Computed values

With PBEsol, we obtain for C1 N2 Ta3 (space group Amm2) (-3.6% biaxial strain parallel to (001)) a longest distance from C to its first shell of neighbours of 2.123 Å and a strain normal to the (001) plane of 2.893 %.
Calculations on C1 Ge1 Si2 (space group Cm) (-2.4% biaxial strain parallel to (010)) with PBEsol yield a longest distance from C to its first shell of neighbours of 2.079 Å and a strain normal to the (010) plane of 2.233 %.
With r2SCAN, we obtain for C3 Ge1 O8 (space group C2) (+1.5% biaxial strain parallel to (001)) a longest distance from C to its first shell of neighbours of 1.481 Å and a strain normal to the (001) plane of -1.065 %.
With PBEsol, we obtain for C5 Si4 Sn1 (space group Cm) (-1% strain applied along the [010] axis) a longest distance from C to its first shell of neighbours of 2.152 Å and a mean transverse strain of 0.174 %.
Calculations on C2 N3 Nb3 Zr2 (space group Cm) (+1.5% strain applied along the [100] axis) with PBEsol yield a longest distance from C to its first shell of neighbours of 2.279 Å and a mean transverse strain of -0.417 %.
With PBEsol, we obtain for C5 Ge2 Si4 Sn3 (space group Cm) (-0.8% biaxial strain parallel to (001)) a longest distance from C to its first shell of neighbours of 2.400 Å and a strain normal to the (001) plane of 0.482 %.
With PBE, we obtain for C5 Hf2 Nb1 Ta2 (space group Imm2) a longest distance from C to its first shell of neighbours of 2.326 Å.
With PBEsol, we obtain for C3 Ge2 Si5 (space group Cm) (+3.6% strain applied along the [001] axis) a longest distance from C to its first shell of neighbours of 1.946 Å and a mean transverse strain of -1.010 %.
With r2SCAN, we obtain for Ti8CN3 (space group P2/m) (+1.5% uniaxial strain along [010]) a longest distance from C to its first shell of neighbours of 2.111 Å and a mean transverse strain of -0.311 %.
With r2SCAN, we obtain for C6 Ge1 Si3 (space group Cm) (-1.2% biaxial strain parallel to (010)) a longest distance from C to its first shell of neighbours of 1.663 Å and a strain normal to the (010) plane of 0.805 %.
Calculations on C1 Si7 (space group Amm2) (+0.5% strain applied along the [010] axis) with PBEsol yield a longest distance from C to its first shell of neighbours of 2.113 Å and a mean transverse strain of -0.137 %.
With r2SCAN, we obtain for C1 N2 Nb1 Ti2 (space group Amm2) (-1% biaxial strain parallel to (100)) a longest distance from C to its first shell of neighbours of 2.175 Å and a strain normal to the (100) plane of 0.382 %.